First-principles data

Compound & Case & Method & Remark & ΔE for moving the solute from an interstitial site in bulk NiSi to the segregation site (negative = downhill) [eV] \\
\hline
H in an interstitial site at the (011) twin boundary of MnP-structured NiSi & minimum-energy interstitial configuration, one solute per 0.66 nm² & DFT-r2SCAN & not checked against measurements & -0.12 \\